DFT results

Q: What does DFT-PBEsol give for Mg2Cd3S4Se in Imm2?
A: The hole conductivity effective mass (directional harmonic mean) is 0.435 m0.

Task: estimate the DFT-r2SCAN result for Ag5Cu3 in I4mm.
Answer: D(E) averaged from about 0.2 eV below to about 0.2 eV above EF 0.248 states/eV per atom

Q: What does mBEEF give for W2NbSe4Te2 in P3m1?
A: The D(E) averaged from about 0.2 eV below to about 0.2 eV above EF is 0.495 states/eV per atom.

Task: estimate the GW (G0W0 from HSE06) result for Ag3GeF7 in R3m (+3% uniaxial strain along [11-20]).
Answer: calculated band-gap energy 3.9 eV

Task: estimate the MACE-MPA-0 (machine-learned potential) result for SrAs2O6 in P-31m (at a pressure of 7.5 GPa).
Answer: V/N 12 Å3/atom

Task: estimate the DFT (LDA) result for Co6Sn5Al in Cmmm (spins ferromagnetic).
Answer: net magnetization 0.2 μB per atom

Q: What does WC give for CaSnCl6 in P312?
A: The ΔEf is -1.5 eV per atom.

Task: estimate the HSE06+D3(BJ) result for NbMo3Se7Te in P3m1 (biaxial ε∥ = -1%, (0001) plane).
Answer: calculated band-gap energy 0.0 eV

Q: What does HSE06+D3 give for C17H22B10 in P-1 (at a pressure of 1 GPa)?
A: The calculated minimum direct band gap is 2.794 eV.

Q: What does MGGAC give for Sr2FeIr4Ge3 in P-4m2 (-1.5% uniaxial strain along [110])?
A: The net magnetization is 0.4 μB per atom.

Q: What does DFT-r2SCAN give for Mg5PdIn2 in I4/mmm (-0.5% biaxial strain in the (001) plane)?
A: The a is 6.176 Å, the c is 8.406 Å, the crystal density is 4.740 g/cm³, the avg. NN distance rNN is 3.030 Å, the min. Mg–1NN distance is 3.030 Å and the largest Mg–ligand distance in the first coordination shell is 3.088 Å.

Task: estimate the optB88-vdW result for Ni5Li2Sn in I4/mmm (remark: doubtful: it includes the strain energy of another functional's geometry).
Answer: ΔEf 0.0 eV per atom